With r2SCAN, we obtain for KLa2CuSeS3 (space group Cmcm) a net moment of 0.00 μB per atom. With r2SCAN, we obtain for Mg6HfO8 (magnesium hafnium oxide) (space group Fm-3m) a net moment of 0.00 μB per atom. Calculations on alpha-lithium aluminum oxide (space group R-3m) with r2SCAN yield a net moment of 0.00 μB per atom. Calculations on intermetallic La3Sn (space group Pm-3m) with r²SCAN+rVV10 yield a net moment of 0.00 μB per atom. Calculations on NbRhB (niobium rhodium boride) (space group Pnma) with r2SCAN yield a net moment of 0.00 μB per atom. With r²SCAN+U, we obtain for Li4Ni3Ti2O9 (lithium nickel titanium oxide) (space group C2/m) (remark: the magnetic order is undecided) a net moment of 0.33 μB per atom. With r2SCAN, we obtain for Lu6(BO3)4(CO3)2(C2O4) (space group P2_1/c) a net moment of 0.00 μB per atom. Calculations on intermetallic Li5Cu5Zn6Ga4 (space group I-4) with r2SCAN yield a net moment of 0.00 μB per atom.